Computed values

gaseous NiCl2(C2H4), name: dichloro(ethylene)nickel; binary-encounter-Bethe (BEB) theory on Hartree-Fock orbitals with an ωB97M-V threshold (remark: not checked against measurements; Hartree-Fock's electronic state may differ from DFT's); k_ion (Maxwellian electrons, kBT = 2 eV): 2.3e-16 m³/s; k_ion (Maxwellian electrons, kBT = 3 eV): 2.3e-15 m³/s; k_ion (Maxwellian electrons, kBT = 5 eV): 1.6e-14 m³/s; k_ion (Maxwellian electrons, kBT = 10 eV): 9e-14 m³/s
the third intermediate in the aqueous cleavage of the Si-O bond of Si(OH)F2-OSiH3 (a cluster model of SiO2) by two HF, 3 further explicit waters, etchant at 1 mol/L, its parts already together, associative path; at this point: adduct; ωB97M-V/SMD//B3LYP-D4 (remark: a structure keeps a stray imaginary mode); Wiberg bond order (WBO) of the silicon–oxygen bond to the leaving group: 0.67; IAO charge on the central Si atom: 2.03 e; IAO charge on the leaving O: -1.01 e